At the r²SCAN+rVV10 level, a polar o-phase (Pca21) Hf₀.₅Zr₀.₅O₂ (111) layer between two grounded Pt (111) contacts (6 cation planes thick, ordered alloy, fcc Pt strained to fit the film, abrupt single-domain model, polarization counted from cubic fluorite, with 1/2 O added and 1/2 H added for each outermost cation at its top interface, polarized toward the top interface) (remark: not checked against measurements; an electrode reconstructed; an electrode reconstructed in the reference capacitor) shows a ΔΦBn (top interface, vs. stoichiometric interface) of 0.36 eV.